Computed values

formula	space group	system	theory	remark	slope of the formation energy with tensile biaxial strain in the (001) plane (charge -1, Fermi level at the valence band top) [meV/%]	slope of the formation energy with tensile strain under uniaxial stress along [100] (charge -1, Fermi level at the valence band top) [meV/%]
ZnGaInO4	P2/m	missing Ga atom adjacent to Sn on the In site, ordered cations, ground-state configuration in each charge state	HSEsol	the supercell may bias an open shell's anisotropy; not checked against measurements	-91	-12